We ran TASK on a regular As-As bond with an added O atom near the Al$_2$O$_3$/As-terminated GaAs(001) interface (1.0 Å beneath the top (001) surface of GaAs, As-terminated, in contact with Al$_2$O$_3$, interface 1) (remark: one site in one model; shallow levels aren't counted; the passivant doesn't stay bonded at the defect; the defect moves or rebonds away from this site; includes a wider rearrangement of the stack) and found that its lowest-energy charge state with the Fermi level at the GaAs valence band edge is 0.00 e and its stable charge state at the CBM of GaAs is -2 e.